{"compound": "ZrTiVN3", "space_group": "P-3m1", "system": "P-3m1 order with 0% unlike pairs", "method": "rev-vdW-DF2", "remark": "doubtful: it includes the strain energy of another functional's geometry", "formation energy per atom [eV atom⁻¹]": -1.67}
{"compound": "Sc2Sn2O7", "space_group": "#227", "method": "PBE", "hole effective mass mh* harmonically averaged over directions [m_e]": 1.047}
{"compound": "Nb3AsP2", "space_group": "#5", "system": "+0.8% biaxial strain in the (100) plane", "method": "PBEsol", "V/N [Å³ per atom]": 16.3}
{"compound": "rhombohedral antimony", "system": "+1% uniaxial strain along [11-20]", "method": "PET-OMAD-S (machine-learned potential)", "frequency of the lowest Γ-point optical mode (negative values denote imaginary frequencies) [cm-1]": 86.57}
{"compound": "Mn6ZnGeC2", "space_group": "#123", "system": "+1.5% uniaxial strain along [001]", "method": "PBE", "net magnetization [μB/atom]": 0.80}
{"compound": "Mo2SeS3", "system": "sheet, +1.6% uniaxial strain along a shortest lattice vector", "method": "HSE06@PBE", "IP [eV]": 5.85}
{"compound": "Ru6PtNi", "space_group": "#187", "method": "MACE-MPA-0 (machine-learned potential)", "remark": "without LO-TO splitting", "top zone-centre optical mode [cm-1]": 228}
{"compound": "ScAlN2", "space_group": "P3m1", "system": "on the lattice of GaAlN2", "method": "PBE0", "theoretical direct band gap [eV]": 5.050}
{"compound": "SnZnSe2", "system": "sheet", "method": "r2SCAN", "hole effective mass mh* harmonically averaged over directions [m_e]": 0.769}
{"compound": "Al5InWO12", "space_group": "#1", "system": "+1% biaxial strain in the (001) plane", "method": "PBE", "hole effective mass mh* harmonically averaged over directions [m_e]": 3.141, "strain energy [meV/atom]": 1.622, "mean in-plane stress (negative in compression) [GPa]": 2.765}
{"compound": "Sr2HfRuO6", "space_group": "#123", "method": "LDA", "density of states within about 0.2 eV of the Fermi energy [states/eV per atom]": 0.427, "highest spin magnetic moment among all atomic sites [μ_B]": 0.000}
{"compound": "W3MoSe5Te3", "space_group": "P3m1", "system": "-1% biaxial strain in the (0001) plane", "method": "PW91", "theoretical direct band gap [eV]": 0.302}